Simulation summary

compound; functional; remark; lg(k_fwd/s⁻¹) at 200 °C; lg(k_fwd/s⁻¹) at 300 °C; lg(k_fwd/s⁻¹) at 400 °C; log10 of the site-normalized backward rate constant in s⁻¹ at unit coverages, 300 °C
dissociation of adsorbed AlBr2 into adsorbed AlBr and Br on Mo(111); harmonic transition-state theory on RPBE//rev-vdW-DF2; -; 11.7; 11.8; 11.9; 8.1
the reaction Ru(CH2CHCHCH2)* → Ru* + CH2CHCHCH2* on Ru(10-15); harmonic transition-state theory on optB88-vdW//rev-vdW-DF2; the same calculation in rev-vdW-DF2 missed its lab check on barriers; 5.0; 6.4; 7.4; 5.1